DFT results

Formula & Symmetry & System & Theory & Remark & Result \\
\hline
C-type scandium sesquioxide & - & pair made of a vacancy on the Sc sublattice and a substitutional Mg impurity at the Sc site (V_Sc–Mg_Sc) & PBE0 & Mg_Sc–v_Sc(-4) may not be converged & E_b for Mg_Sc[1-] + V_Sc[3-] ⇌ (Mg_Sc–V_Sc)[4-] (positive = bound) -0.84 eV \\
NASICON-type NaHf2(AsO4)3 & - & Hf-on-Na antisite (Hf_Na) & r2SCAN with HSE06 band edges & - & (3+/1+) defect level above the top of the valence band 2.65 eV; (3+/1+) defect level below the bottom of the conduction band 3.55 eV; (1+/1-) defect level above the top of the valence band 3.73 eV; (1+/1-) defect level below the bottom of the conduction band 2.46 eV \\
F5 Fe1 Sr1 & P21/c & (010) surface plane, half a plane of F termination above F, from the bulk band edges & r2SCAN+U & - & electron affinity 4.71 eV \\
YScS3 & Pnma & (100) surface, ending in 2 S over Y, from the bulk band edges & r2SCAN & - & electron affinity 3.94 eV \\
corundum-type Mg4Ta2O9 & P-3c1 & H in an interstitial position (H_i), at the defect's most favorable μ limit & r2SCAN with HSE06 band edges & - & defect formation energy E^f for a mid-gap Fermi level 0.94 eV \\
RbPuH2Br8 & P-1 & - & r2SCAN+rVV10 & - & computed lowest direct bandgap 0.85 eV; computed SOC-corrected band gap 0.91 eV \\
FePtTe4 & P2/m & - & r2SCAN+rVV10 & - & N(E_F) including spin-orbit coupling 0.40 per eV per atom \\
Ga7 N8 Sc1 & Cm & interstitial N (N_i) & HSE06 & - & E_ZPL (electron capture, initial charge +1) 1.75 eV; lattice relaxation energy for electron capture by the +1 charge state 0.93 eV; E_em (radiative e⁻ capture, initial charge +1) 0.82 eV; luminescence band width at 300 K for capture of an electron by the defect with charge +1 0.73 eV \\
CaZr2TeO8 & Cmmm & Zr vacancy & r2SCAN with HSE06 band edges & - & luminescence band width at 300 K for capture of an electron by the defect with charge -1 0.84 eV \\
Cr1 F6 Mo1 & R-3 & (01-12) surface plane, F termination above 2 F & r2SCAN+U & - & occupied surface-state energy relative to the VBM 1.01 eV; empty surface state depth below E_C 0.91 eV; tensile surface stress τ averaged over in-plane directions 0.0 N/m \\
triarsenic acid & P-1 & (010) surface plane, H termination above O and H & r2SCAN+rVV10 & - & cleavage energy 39.0 meV/Å²; tensile surface stress τ averaged over in-plane directions 0.1 N/m \\
Cd5 O1 S4 & I-4m2 & substitutional N impurity at the S site (N_S), 4f site at (0, 0.5, 0.66), at the chemical potential limit giving the lowest defect formation energy & r2SCAN with HSE06 band edges & - & formation energy at the VBM for charge state +1 3.96 eV; formation energy at the VBM for charge state 0 3.30 eV; formation energy at the VBM for charge state -1 4.11 eV \\
Ge1 Mg2 P4 Sn1 & I-4 & vacancy on the Sn sublattice (V_Sn) & r2SCAN with HSE06 band edges & further charges may be stable & (2+/1+) defect level above the top of the valence band 0.66 eV; (2+/1+) defect level below the bottom of the conduction band 1.61 eV; (1+/0) defect level above the top of the valence band 0.76 eV; (1+/0) defect level below the bottom of the conduction band 1.51 eV; (0/2-) defect level above the top of the valence band 1.93 eV; (0/2-) defect level below the bottom of the conduction band 0.34 eV \\
Sr2V0.875Sn0.125O4 & I4/mmm & random alloy & r2SCAN+U & - & formation energy per atom -2.97 eV/atom \\
discandium trisulfide & P-1 & substitutional P impurity at the S site (P_S), Wyckoff position 2i (0.01, 0.71, 0.88) & r2SCAN with HSE06 band edges & - & luminescence band width at 300 K for capture of an electron by the defect with charge 0 0.39 eV \\
Ge1 Mn1 Pd1 & P-62m & neutral vacancy on the Ge sublattice (V_Ge), Wyckoff 1a, (x, y, z) = (0, 0, 0), Ge-rich chemical potentials & r2SCAN & - & energy of formation 0.70 eV \\
Sc5Ge3S & P63/mcm & (0001) surface, ending in Sc2S over Sc3Ge3 & r2SCAN & - & workfunction 2.63 eV \\
C4H4BrN2NaO3 & C2/c & vacancy on the H sublattice (V_H), at (0.21, 0.04, 0.23), Wyckoff 8f, μ_i from equilibrium with the crystal's decomposition phases & r2SCAN+rVV10 with HSE06 band edges & - & formation energy at the VBM for charge state +1 -0.01 eV; formation energy at the VBM for charge state 0 0.28 eV; formation energy at the VBM for charge state -1 2.78 eV \\
La1 Mg1 Rh1 & Pnma & (100) surface plane, half a plane of Mg termination above half a plane of Mg and La & r2SCAN & - & workfunction 2.80 eV \\
lead(II) titanate & C2/c & substitutional Al impurity at the Ti site (Al_Ti), Wyckoff 4e, x = 0, y = 0.43, z = 0.25 & r2SCAN with HSE06 band edges & further charges may be stable & (1+/1-) defect level above the top of the valence band 0.60 eV; (1+/1-) defect level below the bottom of the conduction band 3.25 eV \\
Ba1 Cu2 O2 & I41/amd & substitutional N impurity at the O site (N_O) & HSE06 & further charges may be stable & (0/1-) defect level above the top of the valence band 1.25 eV; (0/1-) defect level below the bottom of the conduction band 1.33 eV \\
scheelite-type BaWO4 & I41/a & interstitial O & HSE06 & - & (0/1-) defect level above the top of the valence band 3.28 eV; (0/1-) defect level below the bottom of the conduction band 3.04 eV; (1-/2-) defect level above the top of the valence band 3.35 eV; (1-/2-) defect level below the bottom of the conduction band 2.97 eV \\
lithium manganese(II) phosphate & Cmcm & (011) surface plane, Li termination above 4 O, P and 2 Mn, from the bulk band edges & r2SCAN+U & - & electron affinity 0.87 eV \\
Ra2 Se3 Sr1 & P-3m1 & substitutional K impurity at the Ra site (K_Ra) & r2SCAN+rVV10 with HSE06 band edges & further charges may be stable & E_ZPL (electron capture, initial charge 0) 2.47 eV; lattice relaxation energy for electron capture by the 0 charge state 0.47 eV; mean phonon energy ħω for electron capture at q = 0 16 meV; lower limit on the Huang–Rhys factor for electron capture by a center of charge 0 30.0; classical energy barrier to non-radiative electron capture by the defect in charge state 0 2.13 eV; E_em (radiative e⁻ capture, initial charge 0) 2.00 eV \\